Formula & Symmetry & System & Method & Result \\
\hline
LaAsS & Pnma & - & G0W0 from r2SCAN (with r2SCAN's spin-orbit coupling added) & calculated lowest direct energy gap at the G0W0 level including spin–orbit interaction 0.73 eV; calculated E_g,dir − E_g (G0W0+SOC) 0.04 eV \\
ordered Rb₃AsTe₀.₅Se₁.₅S₂ & No. 11 & - & DFT-HSE06 & total magnetic moment per atom 0.00 μB per atom \\
Ti3MoN5 & P21/m & no spin & DFT-r2SCAN & heat of formation -1.35 eV atom⁻¹ \\
Ca4TiO5 & Cmcm & - & r2SCAN+U & total magnetic moment per atom 0.00 μB per atom \\
TiGe & No. 62 & - & DFT-PBEsol & heat of formation -0.67 eV atom⁻¹ \\
TiMo₂Be₉ & No. 166 & - & derived from VASP (r2SCAN) and from the RPA on formation and cohesion (on r2SCAN's orbitals) & discrepancy in energy of formation between the random-phase approximation and the exchange-correlation functional 0.02 eV atom⁻¹ \\
CaCu₃MnTc₃O₁₂ & No. 148 & - & r2SCAN+U & bulk modulus K 209 GPa \\
ordered InTe₀.₅Se₂.₅ & No. 1 & - & r2SCAN+rVV10 & heat of formation -0.37 eV atom⁻¹ \\
D03-ordered Fe₃Al (110) surface & - & - & DFT-r2SCAN & WF 4.75 eV \\
Al2HfSe5 & R3m & - & r2SCAN+rVV10 & volume 23.8 Å^3/atom \\
V₂Mn₂C & No. 129 & - & DFT-r2SCAN & elastic shear modulus 104 GPa; tensile modulus 244 GPa \\
Ge₂WO₅ & No. 14 & - & DFT-r2SCAN & calculated bandgap 0.00 eV \\